Calculated properties

formula & case & theory & remark & result \\
\hline
CHCHC adsorbed on O-precovered Ir(211) with 5.5 O atoms per nm² & 1.09 nm² cell & r2SCAN+rVV10//rev-vdW-DF2 & the same calculation in rev-vdW-DF2 missed its lab check on clean surfaces & formation energy referenced to gas-phase CH₄ and H₂ 3.00 eV; adsorption energy relative to that on the clean surface (positive = destabilized) 0.74 eV \\
H₃PO₄-mediated hydrolytic scission of the Si–O bond in aqueous SiF₃-OHf(OH)₃ (a molecular model of hafnium silicate) & 3 further explicit waters, etchant at 1 mol/L, associative path & ωB97M-V/SMD//B3LYP-D4 & this method missed its lab check; includes the metal's uptake of water; the metal may hold too few waters; forms with a further bridge, which can be much lower, were left out & electronic energy of the third intermediate (an adduct) with respect to the isolated reactants -141.3 kJ/mol; ΔE_elec of hydrogen-transfer TS4 relative to infinitely separated reactants -114.9 kJ/mol; electronic energy of INT4 (adduct) relative to the separated reactants -117.5 kJ/mol; electronic energy of the 5th TS (Si-O bond breaks) minus the sum of the electronic energies of the isolated reactants -103.2 kJ/mol; electronic energy of the product complex relative to the isolated reactants -148.7 kJ/mol \\
ligand dissociation step Ni(cyclo[CCHCHCHCH])(ad) → cyclo[CCHCHCHCH](ad) + Ni(ad) on the Al-terminated (100) facet of NiAl & - & optB88-vdW//rev-vdW-DF2 & this method puts whole depositions too far uphill & reaction energy at infinite separation of the adsorbed species 0.04 eV \\
entrance-channel complex of the gas-phase In(C₂H₅)(CH₃)₂ + Zn(C₂H₅)₂ → In(C₂H₅)₂(CH₃) + Zn(C₂H₅)(CH₃) exchange reaction & singlet & r2SCAN-D4//ωB97X-D3(BJ) & not checked against measurements & enthalpy change from the free reactants at 298 K -32.9 kJ/mol \\